First-principles data

Q: What does r²SCAN give for In3GaN2As2 (Cm, No. 8)?
A: The minimum distance from N to its nearest neighbors is 1.988 Å and the largest N–ligand distance in the first coordination shell is 2.263 Å.

Task: estimate the RPA@PBEsol result for MoCo2 (Immm) (remark: doubtful: it includes the strain energy of another functional's geometry).
Answer: E_f 0.13 eV per atom